PBE gives a neutral Al-on-Ni antisite (Al_{Ni}) in Al₃Ni₂Ti (space group #164) (24-atom simulation cell) a density of states N(E) averaged over approximately E_F ± 0.4 eV of 0.693 states/eV per atom. PBEsol gives MoN₂W (space group #194) a lattice parameter a of 2.837 Å and a lattice parameter c of 11.37 Å. PET-OMat-S (machine-learned potential) predicts that a neutral Ti monovacancy (V_{Ti}) in NiTi₂ (space group #225) (supercell of 24 atoms, under nickel-rich conditions) has a ΔE_f of 1.11 eV. WC predicts that the (110) surface of LiMgAs (space group F-43m) (11.0 Å film) has an ionization potential (IP) of 4.56 eV. MACE-MPA-0 (machine-learned potential) gives HfSiZrTiO8 (space group Pmm2) a volume per atom of 18.0 Å³/atom. PBEsol predicts that a C atom occupying a N lattice site (C_{N}) in wurtzite aluminum nitride (+0.75% biaxial strain in the (0001) plane, 1/18 doping) has a ΔE_sub of 5.09 eV. r2SCAN predicts that Mo₃N₄Ta₃ (space group #99) has a density of states N(E) averaged over approximately E_F ± 0.4 eV of 0.306 states/eV per atom. PBEsol predicts that the (0001) Li₂MnO₂ surface (space group #164) (film thickness 10.5 Å) has an ionization potential (IP) of 1.75 eV.